Calculated properties

Calculations on N on P's site next to S on P's site in zinc-blende GaP (F-43m) (charge 0, spin 1/2, about Cs symmetry, nucleus: P with 4 Ga at 2.35 to 2.43 Å, 2.43 Å from the atom with the most spin, mean of 2 alike) with PBEsol on HSE06 geometries (remark: this charge is never the stable one; the isotropic part lacks core polarization; in a test radical the isotropic part was over 25% off the all-electron value) yield a ³¹P Fermi contact hyperfine constant of 79.9 MHz and a b(³¹P) (A∥ = a + 2b) of 9.68 MHz.

With DD-PBE0 on HSE06 geometries, we obtain for the N–H complex (N$_{P}$–H$_{i}$) in zinc-blende indium phosphide (charge 0, spin 1/2, about C3v symmetry, nucleus: P with 4 In at 2.55 Å, 2.55 Å from the atom with the most spin, mean of 3 alike) (remark: the isotropic part lacks core polarization) a ³¹P Fermi contact hyperfine constant of 106 MHz and a b(³¹P) (A∥ = a + 2b) of 17.4 MHz.